First-principles data

| Crystal | Space group | Method | Remark | Pugh's ductility index (B/G) | Longitudinal wave velocity [km/s] | Transverse wave speed c$_T$ [km/s] | Mean sound velocity v$_m$ [km/s] | Debye temperature T$_D$ [K] | Amorphous limit of the lattice thermal conductivity [W/mK] |
|---|---|---|---|---|---|---|---|---|---|
| Mn3Fe | Immm | r2SCAN meta-GGA | metallic, and in good metals electrons carry most of the heat | 1.19 | 5.15 | 3.24 | 3.57 | 457 | 1.2 |